DFT results

At the RPBE on rescaled r²SCAN geometries level, cleavage through a sheet of interstitial H in the (111) plane of Co1 Si2 (space group Fm-3m) (CaF2-type structure, H areal density 2.05 nm⁻² or 1 per 4 in-plane primitive cells, neutral supercell, cut between layers spaced 1.53 Å, Si outermost on both faces) (remark: not checked against measurements) shows a change in relaxed work of separation per H atom (bulk-to-surface segregation energy, negative if embrittling) of -1.22 eV, a relative change in relaxed W_sep vs. the pure crystal of -14.8 % and a relaxed work of separation W_sep (both surfaces combined) of 2.24 J m-2.